Computed values

Task: estimate the HSE result for ordered Cs0.25Li0.75TaO3 in Im-3.
Answer: calculated band gap 3.7 eV

Q: What does DFT-LDA give for IrLaSiP in P4/nmm?
A: The formation energy is -1.2 eV per atom.

Task: estimate the r²SCAN result for LaCuSe2 in P63/mmc.
Answer: onset of strong absorption (10 per μm) 2.692 eV, reflectance at 589 nm 20.62 %, refractive index at 589 nm 2.664, extinction coefficient at 589 nm 0.000, refractive index at 193 nm 1.513 and extinction coefficient at 193 nm 1.774

Q: What does PET-MAD-S 1.6+D3(BJ) (machine-learned potential) give for ordered HfSe1.25S0.75 in Pm?
A: The volume is 24 Å³ per atom.

Task: estimate the WC result for SiPd2 in I4/mmm ([100], [001] shear strain component = +3.38%).
Answer: density of states within about 0.2 eV of the Fermi level 0.354 states/eV per atom, energy relative to the unstrained cell 3.602 meV/atom and shear stress 2.414 GPa

Task: estimate the DFT-LDA result for SiSn in P63mc.
Answer: shear modulus (Hill average) 40.07 GPa, Young's modulus (Hill average) 99.46 GPa, elastic constant C11 122.8 GPa, elastic constant C12 39.92 GPa and elastic constant C13 28.84 GPa

Q: What does GGA-PBEsol give for ordered In0.8Al0.1Ga0.1As in Cm (-1% [010] uniaxial strain)?
A: The energy relative to the unstrained cell is 0.594 meV/atom and the uniaxial stress, positive in tension is -0.660 GPa.

Q: What does evGW0@PBEsol give for Ba2TiGeO6 in P4/mmm (on the lattice of Ba2ZrGeO6)?
A: The calculated smallest direct gap is 3.783 eV and the median energy of the optical transitions is 9.225 eV.

Q: What does DFT-LDA give for CsHg2InTe4 in I222 (remark: doubtful: it includes the strain energy of another functional's geometry)?
A: The formation energy is -0.3 eV per atom.

Q: What does r²SCAN0 give for alpha′-digallium trisulfide in Cc ([001], [010] shear strain component = +3.38%)?
A: The calculated band gap is 3.9 eV.
When unstrained Ga2S3 (Cc) is measured, the band gap is 3.2 eV.

Task: estimate the RPA@r²SCAN result for KInBiH in P3m1.
Answer: formation energy -0.3 eV per atom

Task: estimate the DFT-LDA result for ordered MgTe0.2Se0.8 in Immm (remark: doubtful).
Answer: electron effective mass 0.27 electron masses

Q: What does TASK give for SnMgCl6 in R-3?
A: The calculated smallest direct gap is 3.681 eV.

Q: What does PET-OMat-S (machine-learned potential) give for AlHf5C2 in P-6m2?
A: The volume is 17 Å³ per atom.

Q: What does HSE give for BiTi2Sb3 in Fmm2?
A: The density of states within about 0.2 eV of the Fermi level is 0.197 states/eV per atom.

Task: estimate the r²SCAN+D3(BJ)-ATM result for ZnO in P63mc.
Answer: calculated smallest direct gap 1.147 eV
In experiments on ZnO (wurtzite, P63mc), the band gap is 3.4 eV (300 K).

Task: estimate the GGA-PBEsol result for LiPt2Ca2 in Immm.
Answer: formation energy -0.8 eV per atom

Q: What does HISS give for GdY2Zn6Al6 in Fmmm?
A: The density of states within about 0.4 eV of the Fermi level is 0.214 states/eV per atom, the spin polarisation near the Fermi level is -2.94 % and the largest spin moment on one atom is 7.122 μB.

Task: estimate the HSE03 result for InAu2Fe in Pmmm (+1.5% [100] uniaxial strain) (remark: doubtful: it relaxed to a cell whose proportions differ from the given one's by over 8%).
Answer: magnetic moment 0.0 μB per atom

Q: What does MACE-MPA-0 (machine-learned potential) give for V3TaTi2C4 in P-3m1 (under 16 GPa)?
A: The volume is 11 Å³ per atom.

Task: estimate the PET-OMat-S (machine-learned potential) result for Rb2MoWCl12 in R-3m.
Answer: volume 31 Å³ per atom

Q: What does EV93 give for Cr4Mo2V3 in P-3m1?
A: The density of states within about 0.2 eV of the Fermi level is 0.555 states/eV per atom.

Task: estimate the MS1 result for ZnSnMg2Se4 in C2/m (remark: doubtful: it includes the strain energy of another functional's geometry).
Answer: formation energy -0.8 eV per atom

Task: estimate the HSE result for SnFe3Ge in R-3m (parallel spin alignment).
Answer: calculated band gap 0.0 eV

Q: What does GGA-PBEsol give for U2CoPtGa in Pmc21?
A: The formation energy is -0.3 eV per atom.

Q: What does r²SCAN+rVV10 give for IrCoZn6 in Pmm2?
A: The volume is 13 Å³ per atom.

Task: estimate the GGA-PBEsol result for ordered Ta0.5Nb0.5As in Imm2 (biaxially strained by +1.2% in the (001) plane).
Answer: volume 17 Å³ per atom

Task: estimate the vdW-DF3-opt1 result for Pt2TaTe6 in C2/m (remark: doubtful: it includes the strain energy of another functional's geometry).
Answer: formation energy -0.2 eV per atom

Task: estimate the rSCAN result for ordered AlP0.5Sb0.5 in Fdd2 (I-42d ordering).
Answer: calculated band gap 1.5 eV

Q: What does GGA-PBEsol give for Ba2SeH2 in I4/mmm?
A: The electron effective mass is 0.45 electron masses.

Q: What does r²SCAN give for RhNb in Pmma?
A: The density of states within about 0.4 eV of the Fermi level is 0.860 states/eV per atom.

Task: estimate the optB88-vdW result for Pd6InTe in P4/mmm.
Answer: density of states within about 0.2 eV of the Fermi level 0.620 states/eV per atom